crystal  space group  theory  remark  mixing energy relative to VCo and VOs in the Pm-3m structure [meV per atom]
V2CoOs  P4/mmm  RPA@PBEsol  doubtful: it includes the strain energy of another functional's geometry  -25.88